Calculated properties

Formula & Symmetry & System & Functional & X-ray absorption cross section at the first maximum of the oxygen K edge in the full-core-hole approximation [Mb] \\
\hline
NbRuSr2O6 & No. 98 & element: O, hole: whole & r2SCAN, with a whole hole & 0.734 \\